Relaxed structures from a DFT study of interstitial F at the coincidence interface of Al-terminated θ-CuAl2(001) with N-terminated WC-type TaN(0001)

They can include metastable forms and reference structures, such as a clean host or a free molecule. Learned potentials proposed many of the starting structures, and made any amorphous part.

A slab (Al70Cu35FN60Ta45), relaxed in r2SCAN with the first 48 atoms held:
211
Lattice="6.0007 6.0007 0 -12.0015 6.0007 0 0 0 35.67" pbc="T T F"
Ta 0.441 1.294 13.439
Ta 2.414 3.296 13.401
Ta -6.003 5.741 13.444
Ta -8.792 6.501 13.379
Ta -3.972 7.672 13.428
Ta -4.737 10.483 13.443
Ta -2.379 2.1 13.466
Ta -5.167 2.895 13.484
Ta -0.363 4.107 13.478
Ta -3.17 4.881 13.535
Ta 4.445 5.267 13.467
Ta 1.62 6.073 13.479
Ta -1.151 6.881 13.515
Ta -6.811 8.509 13.485
Ta -2.006 9.705 13.464
N 0.851 2.896 14.829
N -1.916 3.66 14.823
N -4.884 4.519 14.79
N -7.643 5.353 14.808
N 0.045 5.705 14.819
N -10.351 6.089 14.806
N -2.757 6.54 14.824
N -5.588 7.357 14.766
N 2.057 7.645 14.844
N -8.462 8.091 14.787
N -3.585 9.213 14.848
N -1.157 0.886 14.882
N 2.834 4.846 14.869
N -6.291 10.122 14.871
N -0.752 8.518 15.038
Al -6.489 4.3 15.822
Al -5.239 8.851 15.843
Al -0.708 2.571 15.868
Al 3.184 6.413 15.864
Al -8.789 6.513 15.942
Al -2.411 8.03 15.896
Al -5.866 11.696 15.854
Al 2.431 3.262 15.98
Cu -4.394 6.072 15.993
Al 0.871 7.958 16.275
Cu -2.256 4.601 16.615
Al 0.235 5.35 16.665
Al -6.303 6.619 17.544
Al -4.516 4.263 17.617
Cu -1.063 0.654 17.703
Cu -2.762 2.56 17.84
Cu -3.429 9.233 17.809
Cu -8.434 8.206 17.868
F -8.792 6.509 3.672
Ta -8.819 6.537 5.54
N -10.481 6.154 6.348
N -8.434 8.199 6.348
N -7.635 5.352 6.42
N 0.807 2.912 6.524
N -2.872 6.591 6.549
N -5.703 7.361 6.495
N -3.641 9.421 6.494
N -1.204 0.962 6.565
N -2.044 3.762 6.56
N -4.863 4.625 6.574
N 2.758 4.923 6.564
N -0.043 5.761 6.559
N 1.94 7.78 6.571
N -0.905 8.581 6.572
N -6.369 10.089 6.576
Ta -4.056 7.775 7.478
Ta 0.436 1.275 7.618
Ta -2.388 2.1 7.614
Ta -5.213 2.932 7.615
Ta 2.445 3.283 7.613
Ta -0.364 4.083 7.592
Ta -3.188 4.913 7.62
Ta 4.413 5.307 7.615
Ta -6.065 5.716 7.619
Ta 1.62 6.107 7.612
Ta -1.193 6.908 7.617
Ta -6.903 8.508 7.596
Ta -1.997 9.783 7.62
Ta -4.788 10.624 7.594
N 0.814 2.903 9.133
N -5.582 7.292 9.111
N -3.568 9.297 9.11
N -1.192 0.901 9.165
N -1.973 3.691 9.17
N -4.755 4.478 9.175
N 2.818 4.914 9.163
N -7.505 5.222 9.174
N 0.031 5.693 9.169
N -10.476 6.095 9.152
N -2.746 6.466 9.172
N 2.029 7.691 9.175
N -8.377 8.195 9.152
N -0.758 8.474 9.174
N -6.39 10.109 9.156
Ta -8.778 6.494 10.419
Ta 2.427 3.301 10.547
Ta -3.969 7.684 10.535
Ta -6.78 8.502 10.549
Ta -4.781 10.496 10.543
Ta 0.417 1.291 10.554
Ta -2.376 2.095 10.583
Ta -5.167 2.887 10.592
Ta -0.377 4.096 10.575
Ta -3.169 4.888 10.595
Ta 4.423 5.299 10.578
Ta -5.966 5.685 10.56
Ta 1.626 6.096 10.581
Ta -1.168 6.887 10.591
Ta -1.961 9.682 10.563
N -1.177 0.894 12.005
N 0.817 2.894 11.989
N -1.981 3.701 12.031
N -4.778 4.497 12.033
N 2.831 4.902 12.003
N -7.582 5.295 11.969
N 0.022 5.701 12.024
N -10.379 6.097 11.955
N -2.766 6.482 12.024
N -5.586 7.309 11.981
N 2.022 7.7 12.026
N -8.382 8.095 11.95
N -0.773 8.498 12.03
N -3.572 9.286 11.985
N -6.375 10.096 12.003
Cu -10.682 7.283 17.732
Cu 2.154 6.4 18.083
Cu -0.391 3.39 18.165
Cu -6.929 3.858 18.214
Cu -3.799 6.684 18.246
Cu -6.063 9.099 18.194
Al -8.783 5.523 18.518
Al 3.877 4.615 18.898
Al -2.348 4.729 19.225
Al -1.693 7.648 19.212
Al -5.493 11.423 19.322
Al 0.28 5.649 19.523
Al 1.73 2.967 19.608
Al -4.434 2.516 19.696
Al -1.492 1.472 19.81
Al -5.578 5.439 19.807
Al -7.309 7.451 19.907
Al -4.368 8.601 19.929
Cu -0.543 3.569 20.627
Cu 2.419 6.337 20.594
Cu -9.594 6.628 20.551
Cu -6.544 3.354 20.675
Cu -3.5 6.403 20.708
Cu -6.494 9.555 20.719
Al -7.62 5.441 21.803
Al 4.484 5.506 21.821
Al 0.419 1.458 21.863
Al -2.677 2.54 21.907
Al -1.504 5.526 21.904
Al -2.568 8.496 21.926
Al -4.483 10.479 21.931
Al -4.525 4.369 22.01
Al 1.464 4.44 21.975
Al -5.652 7.374 22.037
Al 0.391 7.396 21.955
Al -8.623 8.561 22.028
Cu -0.572 3.476 23.03
Cu -6.59 3.466 23.118
Cu -9.59 6.478 23.125
Cu -3.555 6.463 23.103
Cu 2.393 6.458 23.117
Cu -6.54 9.478 23.237
Al -1.611 1.518 24.065
Al 3.378 4.42 24.12
Al -5.714 11.629 24.134
Al -2.644 4.371 24.178
Al -8.616 4.472 24.194
Al 0.319 5.478 24.227
Al -4.518 8.505 24.245
Al -4.622 2.457 24.335
Al 1.477 2.47 24.333
Al -5.607 5.492 24.3
Al -7.591 7.396 24.324
Al -1.579 7.454 24.287
Cu -0.542 3.416 25.509
Cu -3.575 6.528 25.547
Cu -6.651 3.402 25.588
Al 2.522 6.36 25.825
Al -6.58 9.741 25.984
Cu -2.828 2.709 26.161
Al -10.067 5.919 26.234
Cu -5.777 7.366 26.262
Al -0.767 0.956 26.424
Cu 2.845 4.083 26.496
Al -3.169 9.186 26.484
Al -7.379 5.498 26.581
Al -4.678 4.487 26.736
Al -2.026 5.039 26.72
Cu 0.416 5.381 26.715
Cu -8.278 7.778 26.743
Cu 1.278 2.255 26.827
Cu -1.479 7.4 26.868
Cu 0.98 7.888 27.046
Al -3.726 6.95 28.061
Al -0.508 3.37 28.168
Al -0.769 9.302 28.243
Al 4.544 5.066 28.306
Al -4.784 10.228 28.37
Al -2.7 1.705 28.509
Al -6.542 8.221 28.589
Al 1.841 5.462 28.712
Al 0.565 0.871 28.802
Al 2.721 2.916 28.837
Al -0.845 6.094 28.93
Al -8.685 6.2 28.869
Al -5.853 5.632 29.053
Al -3.158 4.347 29.151

A slab (Al70Cu35N60Ta45), relaxed in r2SCAN with the first 48 atoms held:
210
Lattice="6.0007 6.0007 0 -12.0015 6.0007 0 0 0 35.67" pbc="T T F"
Ta 0.441 1.294 13.439
Ta 2.414 3.296 13.401
Ta -6.003 5.741 13.444
Ta -8.792 6.501 13.379
Ta -3.972 7.672 13.428
Ta -4.737 10.483 13.443
Ta -2.379 2.1 13.466
Ta -5.167 2.895 13.484
Ta -0.363 4.107 13.478
Ta -3.17 4.881 13.535
Ta 4.445 5.267 13.467
Ta 1.62 6.073 13.479
Ta -1.151 6.881 13.515
Ta -6.811 8.509 13.485
Ta -2.006 9.705 13.464
N 0.851 2.896 14.829
N -1.916 3.66 14.823
N -4.884 4.519 14.79
N -7.643 5.353 14.808
N 0.045 5.705 14.819
N -10.351 6.089 14.806
N -2.757 6.54 14.824
N -5.588 7.357 14.766
N 2.057 7.645 14.844
N -8.462 8.091 14.787
N -3.585 9.213 14.848
N -1.157 0.886 14.882
N 2.834 4.846 14.869
N -6.291 10.122 14.871
N -0.752 8.518 15.038
Al -6.489 4.3 15.822
Al -5.239 8.851 15.843
Al -0.708 2.571 15.868
Al 3.184 6.413 15.864
Al -8.789 6.513 15.942
Al -2.411 8.03 15.896
Al -5.866 11.696 15.854
Al 2.431 3.262 15.98
Cu -4.394 6.072 15.993
Al 0.871 7.958 16.275
Cu -2.256 4.601 16.615
Al 0.235 5.35 16.665
Al -6.303 6.619 17.544
Al -4.516 4.263 17.617
Cu -1.063 0.654 17.703
Cu -2.762 2.56 17.84
Cu -3.429 9.233 17.809
Cu -8.434 8.206 17.868
Ta -8.826 6.545 5.586
N -10.473 6.15 6.313
N -8.429 8.193 6.311
N -7.646 5.366 6.401
N 0.834 2.887 6.524
N -2.875 6.595 6.547
N -5.725 7.348 6.499
N -3.627 9.445 6.499
N -6.401 10.121 6.547
N -1.198 0.957 6.553
N -2.036 3.775 6.558
N -4.87 4.615 6.569
N 2.765 4.919 6.551
N -0.053 5.755 6.557
N 1.941 7.781 6.567
N -0.893 8.59 6.567
Ta -4.062 7.782 7.506
Ta 0.429 1.275 7.625
Ta -2.379 2.104 7.608
Ta -5.207 2.927 7.623
Ta 2.445 3.291 7.621
Ta -0.35 4.07 7.603
Ta -3.194 4.918 7.61
Ta 4.408 5.313 7.607
Ta -6.051 5.719 7.627
Ta 1.617 6.099 7.606
Ta -1.197 6.914 7.607
Ta -6.868 8.53 7.611
Ta -1.998 9.77 7.626
Ta -4.809 10.589 7.61
N 0.814 2.904 9.137
N -10.474 6.092 9.144
N -5.575 7.293 9.121
N -8.374 8.193 9.143
N -3.569 9.291 9.121
N -1.191 0.906 9.164
N -1.971 3.691 9.168
N -4.754 4.481 9.174
N 2.814 4.913 9.162
N -7.507 5.224 9.167
N 0.031 5.691 9.167
N -2.75 6.47 9.169
N 2.029 7.691 9.171
N -0.76 8.473 9.173
N -6.379 10.099 9.153
Ta -8.778 6.494 10.417
Ta 2.428 3.3 10.546
Ta -3.967 7.682 10.542
Ta -4.779 10.496 10.546
Ta 0.418 1.291 10.553
Ta -2.376 2.096 10.581
Ta -5.167 2.887 10.592
Ta -0.377 4.096 10.576
Ta -3.168 4.888 10.592
Ta 4.423 5.3 10.575
Ta -5.967 5.685 10.56
Ta 1.625 6.096 10.579
Ta -1.168 6.886 10.589
Ta -6.78 8.5 10.55
Ta -1.961 9.682 10.563
N -1.178 0.893 12.003
N 0.818 2.893 11.989
N -1.981 3.701 12.03
N -4.777 4.497 12.032
N 2.832 4.902 12.002
N -7.583 5.296 11.97
N 0.022 5.701 12.024
N -10.378 6.098 11.955
N -2.765 6.481 12.025
N -5.587 7.309 11.983
N 2.022 7.7 12.026
N -8.383 8.094 11.95
N -0.773 8.498 12.03
N -3.572 9.287 11.987
N -6.375 10.097 12.002
Cu -10.682 7.284 17.732
Cu 2.154 6.4 18.084
Cu -0.391 3.39 18.165
Cu -6.929 3.857 18.214
Cu -3.799 6.684 18.246
Cu -6.063 9.098 18.194
Al -8.782 5.523 18.518
Al 3.878 4.615 18.898
Al -2.348 4.729 19.226
Al -1.693 7.648 19.213
Al -5.492 11.422 19.32
Al 0.28 5.649 19.524
Al 1.73 2.968 19.607
Al -4.434 2.516 19.696
Al -1.492 1.472 19.811
Al -5.578 5.438 19.807
Al -7.308 7.451 19.907
Al -4.369 8.601 19.929
Cu -0.544 3.569 20.627
Cu 2.419 6.337 20.595
Cu -9.593 6.629 20.55
Cu -6.544 3.354 20.675
Cu -3.5 6.403 20.709
Cu -6.494 9.555 20.719
Al -7.619 5.441 21.804
Al 4.484 5.506 21.822
Al 0.419 1.458 21.863
Al -2.677 2.539 21.908
Al -1.504 5.526 21.905
Al -2.569 8.496 21.926
Al -4.483 10.479 21.931
Al -4.525 4.369 22.01
Al 1.464 4.44 21.976
Al -5.652 7.375 22.037
Al 0.391 7.396 21.955
Al -8.623 8.562 22.027
Cu -0.572 3.475 23.031
Cu -6.59 3.466 23.118
Cu -9.589 6.479 23.123
Cu -3.555 6.462 23.104
Cu 2.393 6.457 23.117
Cu -6.54 9.478 23.237
Al -1.61 1.516 24.066
Al 3.377 4.419 24.12
Al -5.712 11.628 24.135
Al -2.644 4.37 24.179
Al -8.617 4.473 24.194
Al 0.319 5.477 24.228
Al -4.518 8.505 24.246
Al -4.622 2.456 24.335
Al 1.477 2.469 24.333
Al -5.607 5.492 24.301
Al -7.591 7.396 24.324
Al -1.579 7.454 24.286
Cu -0.542 3.415 25.51
Cu -3.576 6.528 25.547
Cu -6.65 3.402 25.589
Al 2.521 6.358 25.825
Al -6.581 9.742 25.985
Cu -2.828 2.708 26.161
Al -10.069 5.915 26.24
Cu -5.778 7.367 26.262
Al -0.769 0.955 26.425
Cu 2.844 4.081 26.495
Al -3.167 9.184 26.484
Al -7.379 5.497 26.583
Al -4.678 4.485 26.737
Al -2.027 5.037 26.721
Cu 0.414 5.38 26.716
Cu -8.279 7.775 26.743
Cu 1.277 2.253 26.827
Cu -1.478 7.398 26.865
Cu 0.981 7.885 27.049
Al -3.725 6.95 28.061
Al -0.506 3.37 28.171
Al -0.769 9.299 28.244
Al 4.543 5.065 28.308
Al -4.784 10.223 28.373
Al -2.699 1.703 28.511
Al -6.545 8.218 28.589
Al 1.84 5.46 28.713
Al 0.565 0.868 28.803
Al 2.719 2.913 28.837
Al -0.847 6.098 28.93
Al -8.684 6.198 28.871
Al -5.85 5.629 29.053
Al -3.156 4.345 29.152
